gaseous Ru(Me-amd)(CO)2, name: dicarbonyl(N,N'-dimethylacetamidinato)ruthenium | ωB97M-V without VV10//ωB97X-D3(BJ) (remark: not checked against measurements) | α_iso (static, electronic) 19.7 Å3
gaseous Ge(SH)4, name: tetrakis(sulfanyl)germane | ωB97M-V without VV10//ωB97X-D3(BJ) (remark: not checked against measurements) | α_iso (static, electronic) 17.6 Å3
gaseous GaOBr, name: bromooxogallium | ωB97M-V without VV10//ωB97X-D3(BJ) (remark: not checked against measurements) | α_iso (static, electronic) 7.79 Å3
gaseous BH2(PH3), name: dihydrido(phosphine)boron | ωB97M-V without VV10//ωB97X-D3(BJ) (remark: not checked against measurements) | α_iso (static, electronic) 7.62 Å3